Compound & Space group & Method & Result & measured \\
\hline
NaYFe2C4 & Amm2 & r2SCAN & mass density 4.46 g/cc; E_hull (compound itself excluded from the hull) 211 meV atom⁻¹; cohesive energy (E_coh) 5.57 eV per atom; total DOS at the Fermi energy 0.34 per eV per atom & - \\
Sn2Si & P-1, #2 & r2SCAN & mass density 4.87 g/cc; E_hull (compound itself excluded from the hull) 70 meV atom⁻¹; cohesive energy (E_coh) 3.66 eV per atom; total DOS at the Fermi energy 0.02 per eV per atom & - \\
Li2NiFe2O5 & C2/m, #12 & r2SCAN+U & mass density 4.51 g/cc; E_hull (compound itself excluded from the hull) 155 meV atom⁻¹; total DOS at the Fermi energy 0.20 per eV per atom & - \\
Ru2AgP3 & Pnma & r2SCAN+rVV10 & mass density 7.47 g/cc; E_hull (compound itself excluded from the hull) 252 meV atom⁻¹; cohesive energy (E_coh) 4.84 eV per atom; total DOS at the Fermi energy 0.23 per eV per atom & - \\
Nb2FeCo & P4/nmm & r2SCAN & mass density 8.46 g/cc; E_hull (compound itself excluded from the hull) 237 meV atom⁻¹; cohesive energy (E_coh) 5.44 eV per atom; total DOS at the Fermi energy 0.95 per eV per atom & - \\
Ni3BiN & P4/nmm, #129 & r2SCAN+rVV10 & mass density 9.33 g/cc; E_hull (compound itself excluded from the hull) 4 meV atom⁻¹; cohesive energy (E_coh) 4.42 eV per atom; total DOS at the Fermi energy 0.64 per eV per atom & - \\
YMg2O2(PO4) & P212121 & r2SCAN+rVV10 & mass density 3.82 g/cc; E_hull (compound itself excluded from the hull) 92 meV atom⁻¹; cohesive energy (E_coh) 5.99 eV per atom & - \\
ordered Hf0.5Zr1.5C & Imm2, #44 & r2SCAN & mass density 7.66 g/cc; E_hull (compound itself excluded from the hull) 6 meV atom⁻¹; cohesive energy (E_coh) 7.19 eV per atom; total DOS at the Fermi energy 0.30 per eV per atom & - \\
ordered Sn0.25Ge0.75O2 & Immm, #71 & r2SCAN & mass density 6.42 g/cc; E_hull (compound itself excluded from the hull) 42 meV atom⁻¹; cohesive energy (E_coh) 4.92 eV per atom & - \\
ordered ScSn0.5Si0.5Se3 & P-1, #2 & r2SCAN+rVV10 & mass density 4.48 g/cc; E_hull (compound itself excluded from the hull) 22 meV atom⁻¹; cohesive energy (E_coh) 4.50 eV per atom & - \\
MgNi4Al6SiO16 & I-42d, #122 & r2SCAN & mass density 4.48 g/cc; cohesive energy (E_coh) 5.94 eV per atom & - \\
La4YTi4N10 & I4/mmm, #139 & HSE06 & mass density 6.09 g/cc & - \\
CoIrO3 & P-1 & r2SCAN+U & mass density 8.59 g/cc; E_hull (compound itself excluded from the hull) 135 meV atom⁻¹ & - \\
CaGeP & P21/m & r2SCAN & mass density 3.16 g/cc; cohesive energy (E_coh) 3.89 eV per atom & - \\
Cu4Si3 & P-4m2, #115 & r2SCAN & mass density 5.89 g/cc; E_hull (compound itself excluded from the hull) 57 meV atom⁻¹; cohesive energy (E_coh) 4.23 eV per atom; total DOS at the Fermi energy 0.21 per eV per atom & - \\
CaScCF & R3m, #160 & r2SCAN & mass density 2.90 g/cc; E_hull (compound itself excluded from the hull) 295 meV atom⁻¹; cohesive energy (E_coh) 5.26 eV per atom; total DOS at the Fermi energy 0.08 per eV per atom & - \\
Ag2AlSn3Ge3 & P-3m1, #164 & r2SCAN & mass density 6.04 g/cc; E_hull (compound itself excluded from the hull) 58 meV atom⁻¹; cohesive energy (E_coh) 3.38 eV per atom; total DOS at the Fermi energy 0.13 per eV per atom & - \\
Tb2MgS4 & Cmc2_1, #36 & r2SCAN & mass density 5.11 g/cc; E_hull (compound itself excluded from the hull) 18 meV atom⁻¹ & Tb2MgS4 (MnY2S4 type): density 5.15 g/cm³ (X-ray) \\
nickel disilicide & Cmcm, #63 & r2SCAN & mass density 4.31 g/cc; cohesive energy (E_coh) 4.66 eV per atom; total DOS at the Fermi energy 0.268 per eV per atom & NiSi2 (cubic, Fm-3m): density 4.89 g/cm³ \\
rucklidgeite (PbBi2Te4) & - & r2SCAN+rVV10 & mass density 7.78 g/cc; cohesive energy (E_coh) 2.94 eV per atom & density 7.93 g/cm³ (trigonal, X-ray density) \\
BaHf5Sn3 & P-6m2 & r2SCAN & mass density 9.64 g/cc; E_hull (compound itself excluded from the hull) 207 meV atom⁻¹; cohesive energy (E_coh) 5.09 eV per atom; total DOS at the Fermi energy 0.49 per eV per atom & - \\
ScNb3Fe8 & P-3m1, #164 & r2SCAN & mass density 7.65 g/cc; E_hull (compound itself excluded from the hull) 10 meV atom⁻¹; cohesive energy (E_coh) 5.11 eV per atom; total DOS at the Fermi energy 0.81 per eV per atom & - \\
K6MgSi8 & P2_12_12_1, #19 & r2SCAN & mass density 1.65 g/cc; E_hull (compound itself excluded from the hull) 40 meV atom⁻¹; cohesive energy (E_coh) 3.04 eV per atom & - \\
hafnium(IV) carbonate & Pa-3, #205 & r2SCAN & mass density 4.05 g/cc; E_hull (compound itself excluded from the hull) 5 meV atom⁻¹; cohesive energy (E_coh) 6.47 eV per atom & - \\
LiMnVF7 & Cc & r2SCAN+U & mass density 2.90 g/cc; E_hull (compound itself excluded from the hull) 23 meV atom⁻¹ & - \\
Cu2Zn2O3 & P2, #3 & r2SCAN & mass density 5.93 g/cc; E_hull (compound itself excluded from the hull) 55 meV atom⁻¹; cohesive energy (E_coh) 3.85 eV per atom & - \\
Zn2P2S6 & C2/m & r2SCAN+rVV10 & mass density 3.23 g/cc; E_hull (compound itself excluded from the hull) -3 meV atom⁻¹; cohesive energy (E_coh) 3.42 eV per atom & density 3.18 g/cm³ (monoclinic) \\
Ti2RuAl & Fm-3m, #225 & PBEsol & mass density 6.24 g/cc; E_hull (compound itself excluded from the hull) 151 meV atom⁻¹; total DOS at the Fermi energy 0.99 per eV per atom & - \\
Rh4O3 & Pmmm, #47 & r2SCAN & mass density 9.39 g/cc; E_hull (compound itself excluded from the hull) 82 meV atom⁻¹; cohesive energy (E_coh) 4.88 eV per atom; total DOS at the Fermi energy 0.72 per eV per atom & - \\
Y3BiO6 & P2_1, #4 & r2SCAN+rVV10 & mass density 6.23 g/cc; E_hull (compound itself excluded from the hull) 54 meV atom⁻¹; cohesive energy (E_coh) 6.50 eV per atom & - \\
Nb3N2 & P6322 & r2SCAN & mass density 8.05 g/cc; cohesive energy (E_coh) 6.72 eV per atom; total DOS at the Fermi energy 0.559 per eV per atom & - \\
Er(OH)Se & P3m1, #156 & r2SCAN+rVV10 & mass density 7.70 g/cc & - \\